Computed values

Formula	Symmetry	Case	Method	Remark	⁸⁹Y HFC principal value (smallest in magnitude) [MHz]	Intermediate-magnitude principal component of A(⁸⁹Y) [MHz]	⁸⁹Y principal hyperfine coupling constant (largest in magnitude) [MHz]
cubic Y2O3	Ia-3	F on O's site, charge 0, spin 1/2, about C1 symmetry, nucleus: Y with 6 O at 2.28 to 2.34 Å, 3.71 Å from the atom with the most spin	DFT-HSE06	hardly checked against measurements for such a metal; this charge is never the stable one; the orbital term is left out, and may be large; the isotropic part lacks core polarization	-24.7	-24.8	-29.0